{"formula": "4H-SiC", "case": "Cd_Si, 4H polytype, charge 0, spin 1, on the hexagonal site of Si, about Cs symmetry, nucleus: Si with 4 C at 1.84 to 1.89 Å, 1.84 Å from the atom with the most spin, mean of 2 alike", "xc": "r2SCAN on HSE06 geometries", "remark": "the isotropic part lacks core polarization", "isotropic ²⁹Si hyperfine coupling a [MHz]": 9.19, "axial ²⁹Si hyperfine coupling b (A∥ = a + 2b) [MHz]": -0.22}